r2SCAN predicts that SrLa3Ga4Al2 [Amm2] has a formation enthalpy of -0.64 eV/atom.
PBEsol predicts that the TiN electrode on 2.75-nm-thick HfO2 and 0.4-nm-thick SiO2 with 2 Al and 1 Sc atoms in the capping plane plus 3 oxygen-plane and 4 contact-plane vacancies has a work of separation (WoS) of 6.14 J/m².